{"formula": "tetragonal titanium aluminum nitride TiAlN2", "sg": "I41/amd, No. 141", "case": "interstitial Cl diffusion, kick-out ground state (Cl substituting for N, the N ejected), highest-energy transition state for 2D diffusion within the (001) plane, 2 Al, 4 N and 3 Ti neighbours of Cl, N atoms pushed off their sites", "xc": "r2SCAN", "lower Cl vibrational frequency ħω normal to the jump path in a rigid host lattice [meV]": 56, "higher vibrational energy ħω of Cl perpendicular to the migration path (host atoms fixed) [meV]": 57}
{"formula": "N-vacancy defect near the interface between Al2O3 and Al0.25Ga0.75N(0001)", "case": "4.0 Å deep in Al0.25Ga0.75N, interface 1, Ga-face (0001) Al0.25Ga0.75N/Al2O3", "xc": "TASK", "remark": "one site in one model; the same calculation in HSE06 missed its lab check", "ε(+3/+1) − E_VBM, Al0.25Ga0.75N [eV]": 0.00, "ε(+1/0) − E_VBM, Al0.25Ga0.75N [eV]": 2.92, "ε(0/-1) − E_VBM, Al0.25Ga0.75N [eV]": 3.18}
{"formula": "CuAu-I ordered In0.5Ga0.5As", "case": "Zn on the Ga site paired with Sn on the In site (ZnGa–SnIn), ordered alloy, lowest-energy configuration for each charge state", "xc": "HSE06", "remark": "not checked against measurements", "relaxation volume in charge state 0 [Å3]": 0.4, "strain derivative of the formation energy in charge state 0 under tensile biaxial strain in the (001) plane [meV/%]": -16, "change in defect formation energy per % tensile strain, uniaxial stress along tetragonal [100], in charge state 0 [meV/%]": -8}
{"formula": "reaction Hf(MeCp)2(NH2)* → Hf(MeCp)2* + NH2* on Hf/N-terminated HfN(100)", "xc": "r²SCAN+rVV10//rev-vdW-DF2", "remark": "this method puts whole depositions too far uphill", "reaction energy relative to isolated adsorbed species, without coadsorbate interactions [eV]": 0.41}
{"formula": "hexagonal La2O3", "sg": "P-3m1, No. 164", "case": "Al on the La site paired with Al on the La site (AlLa–AlLa), charge +1, spin 1/2, about C1 symmetry, nucleus: La with 7 O at 2.35 to 2.81 Å, 2.81 Å from the atom with the most spin, mean of 2 alike", "xc": "DD-PBE0 on HSE06 geometries", "remark": "the isotropic part lacks core polarization", "¹³⁹La isotropic hyperfine coupling constant [MHz]": -10.8, "anisotropic HF constant b of ¹³⁹La (defined by A∥ = a + 2b) [MHz]": -1.05}
{"formula": "La/P co-substituted Pca2₁ Hf0.5Zr0.5O2 (La on 3.12% of cation sites, P on 3.12% of cation sites)", "case": "0 GPa, Hf15Zr15LaPO64 quasirandom supercell, single configuration", "xc": "HSE06", "remark": "not checked against measurements", "lattice parameter a [Å]": 5.282, "b lattice parameter [Å]": 5.061, "lattice constant c [Å]": 5.110}
{"formula": "Si vacancy with added 4 H near the interface of pseudomorphic Si0.75Ge0.25 on Si(001)", "case": "3.4 Å from interface 1 on the Si side", "xc": "HISS", "remark": "one site in one model; a nearby site is lower; a lower state of another sort isn't counted; not checked against measurements", "final-minus-initial energy of the passivation reaction, exchanging atoms with molecular H2, at E_F = E_v + E_g/2 of Si0.75Ge0.25 [eV]": -3.93}
{"formula": "hydroxylated α-Al2O3(0001) surface (15.3 bridging OH nm⁻²)", "case": "reaction O-H* + (O)2ZrCl2* → (O)3ZrCl* + HCl (later ligand exchange; following O-H* + ZrCl4 → O-ZrCl3* + HCl and then O-H* + O-ZrCl3* → (O)2ZrCl2* + HCl; the grafted Zr is bonded to two O and one OH of the surface), 1.37 nm² surface cell", "xc": "r²SCAN+rVV10", "remark": "other bonds change too; the saddle covers only part of the step", "change in activation barrier due to zero-point energy [eV]": -0.11}
{"formula": "interstitial H atom in the vicinity of the a-La2O3/a-HfO2 interface", "case": "a-HfO2, 2.6 Å from interface 1, 1 O (q = +1) or 1 Hf + 2 La (q = -1) neighbors, E_F at a-La2O3 VBM, chemical potential from the H2 molecule", "xc": "HSE06", "remark": "one site in one model; not converged with the cell's size; not checked against measurements", "formation energy of the +1 charge state [eV]": -2.50}
{"formula": "solid Ru(C16H20) (C16H20 has SMILES CC(C)(c1ccc[cH-]1)C(C)(C)c1ccc[cH-]1)", "case": "crystal of discrete molecules packed in P21/c, 12 f.u. in the primitive cell", "xc": "rev-vdW-DF2", "mean bond length ⟨d(Ru–C)⟩ [Å]": 2.174, "shortest intermolecular carbon–hydrogen contact distance [Å]": 2.61, "shortest intermolecular H···H distance [Å]": 2.09, "shortest intermolecular C···C distance [Å]": 3.35, "shortest intermolecular ruthenium–carbon contact distance [Å]": 4.10}
{"formula": "diamond cubic Si", "sg": "Fd-3m", "case": "Bi on Si's site next to Sb on Si's site, net spin 1 μB at charge +1 and 0 μB at charge 0", "xc": "DD-r²SCAN", "remark": "it has rearranged away from the named sites; the pair isn't bound at some charges; from an extrapolated curve; such values missed their lab check", "lattice relaxation energy in charge state 0, starting from the relaxed structure of charge state +1 [eV]": 0.20}
{"formula": "wurtzite ZnO", "sg": "P63mc", "case": "Ag on Zn's site next to Al on Zn's site, charge 0, C1 symmetry, local vibrational mode: the 2nd highest of 8", "xc": "HSE06 at r²SCAN's lattice", "remark": "its lab check passed, but had no case like this", "harmonic frequency [cm-1]": 695}
{"formula": "indium zinc oxide (amorphous, 1 In per 2 Zn)", "case": "Zn atom (neighbours O at 1.92, 1.94, 1.98 and 2.00 Å; nearest metal Zn at 2.88 Å; 2.71 Å from the defect) at interstitial H (charge +1; as a hydroxyl; nearest metals Zn at 2.3 Å, Zn at 2.5 Å, Zn at 2.5 Å, In at 2.6 Å and Zn at 2.7 Å)", "xc": "r²SCAN ΔSCF", "remark": "not checked against measurements; a learned potential made the glass; without the cell's charged background, about 0.2 eV higher per unit of positive charge", "Zn 2p core-level binding energy shift relative to the Zn average in the defect-free film [eV]": 0.06}
{"formula": "Al(CH3)(ads) on (Al,Rh)-terminated RhAl(110) with C preadsorbed at 8.9 nm⁻²", "case": "surface cell area 1.01 nm²", "xc": "RPBE//rev-vdW-DF2", "remark": "the same calculation in rev-vdW-DF2 missed its lab check on clean surfaces; the surface itself rearranges; the layer rearranges into a lower form than its reference; may include a further rebuilding of the surface; the layer is metastable", "E_f [reference phases: Al(s), CH4(g), H2(g)] [eV]": -1.40, "change in adsorption energy relative to the clean surface (positive = weaker binding) [eV]": -0.76}
{"formula": "interstitial Cl atom in the vicinity of the a-HfO2/a-InGaZn4O7 interface", "case": "3.2 Å into the amorphous InGaZn4O7 from interface 2, bonded to 3 Hf + 1 In + 1 Zn at charge +3, bonded to 2 Zn at charge -1", "xc": "HSE06", "remark": "one site in one model; its depth differs with its charge; this method missed its lab check", "Fermi contact coupling of 17O at the atom carrying the most spin, charge state +2 [MHz]": -47.2}
{"formula": "reaction Ni(acac)2* → Ni(acac)* + acac* on Al/Ni-terminated NiAl(110) precovered with 7.3 CH3 per nm²", "case": "1.64 nm² cell, acac: acetylacetonate", "xc": "RPBE//rev-vdW-DF2", "remark": "the layer rearranges into a higher form than its reference, and a lower one may exist; getting through the layer probably has a higher barrier; DFT didn't follow the whole path; the reactant is unbound in this method, so this means little", "activation barrier relative to the adsorbed reactant [eV]": 1.75}
{"formula": "stibnite Sb2S3", "sg": "Pnma", "case": "Sn on S's site, on the 4c site with 3 Sb neighbours at a mean 2.75 Å", "xc": "r²SCAN+rVV10 with HSE06 band edges", "remark": "a charge may not be stable; an unsure finite-size correction", "(+6/+4) level relative to the valence band maximum [eV]": 0.18, "(+6/+4) level's depth below the conduction band minimum [eV]": 1.65}
{"formula": "tetragonal ZrSiO4", "sg": "I41/amd, No. 141", "case": "P on the Si site paired with La on the Zr site (PSi–LaZr), most stable configuration of each charge state", "xc": "DD-r²SCAN", "remark": "not checked against measurements", "lowest principal value of the defect elastic dipole, q = -2, Fermi energy at the valence-band maximum (expansion positive) [eV]": 29.1, "intermediate principal component of the defect elastic dipole in charge state -2, Fermi energy at the valence-band maximum, positive for a defect that expands the host [eV]": 32.9, "highest elastic dipole principal value for the defect with charge -2, Fermi level at the top of the valence band (expansion positive) [eV]": 42.7}
{"formula": "aqueous cleavage of the Si-N bond of Si(NHSiH3)(NH2)2-NH2 (a cluster model of silicon nitride) by the HO2⁻ anion with its O-O bond intact", "case": "microsolvated by 3 extra waters, 1 mol/L etchant, associative route", "xc": "PBE0-D3(BJ)/SMD//B3LYP-D4", "remark": "this method missed its lab check; ωB97M-V's Si-N barriers are far below those from measured etch rates", "ΔG‡(25 °C, largest rise from reactants or any earlier minimum) [kJ mol⁻¹]": 40.6, "base-10 logarithm of the per-bond Eyring rate in s⁻¹ at 25 °C and an etchant concentration of 1 mol L⁻¹": 5.7}
{"formula": "rutile SnO2", "case": "Tc on the Sn site (TcSn), charge +2, spin 1/2, about D2h symmetry, nucleus: Tc with 6 O at 1.89 to 1.93 Å, part of the defect and with the most spin", "xc": "HSE06", "remark": "not checked against measurements", "e²qQ/h of ⁹⁹Tc [MHz]": -27.7, "η_EFG": 0.89}
{"formula": "TaSi2", "sg": "P6222", "case": "C40 structure, in shear on (11-20) along [0001], other stresses relaxed", "xc": "r2SCAN", "length of the most stretched Si–Si bond at 21.9% shear strain [Å]": 2.733, "length of the most stretched Si–Si bond at 22.8% shear strain [Å]": 2.675, "length of the most stretched Si–Si bond at 24.5% shear strain [Å]": 2.642}
{"formula": "on Rh(211), the step Rh(cyclo-CH2CHCHCHCHCH)(a) → Rh(a) + cyclo-CH2CHCHCHCHCH(a)", "xc": "harmonic transition-state theory on rev-vdW-DF2", "remark": "this method missed its lab check on barriers; an adsorbate's ring lies on the surface, and has nearly left its metal", "log10 of the forward rate constant in s⁻¹ at 200 °C": 6.4, "log10 of the forward rate constant in s⁻¹ at 300 °C": 7.5, "log10 of the forward rate constant in s⁻¹ at 400 °C": 8.3}
{"formula": "the reaction AlCpCl* → AlCl* + (Cp)* on Al-terminated D023-ZrAl3(110)", "xc": "r²SCAN+rVV10//rev-vdW-DF2", "remark": "the same calculation in rev-vdW-DF2 missed its lab check", "activation barrier relative to the adsorbed reactant [eV]": 0.36}
{"formula": "tetragonal Ti-Al compound TiAl", "sg": "P4/mmm, No. 123", "case": "free-standing [110] nanowire (d = 1.14 nm), Miller indices of the 4-atom cell, 18 atoms per periodic unit, composition Al9Ti9", "xc": "r2SCAN", "remark": "this method missed its lab check on elements' work functions; magnetic here, unlike the bulk, perhaps spuriously", "Φ [eV]": 4.04}